First-principles data

LDA run on tetragonal MoWB2O8 (#81), superlattice with 1/1 periodicity finished: magnetic moment = 0.13 μB per atom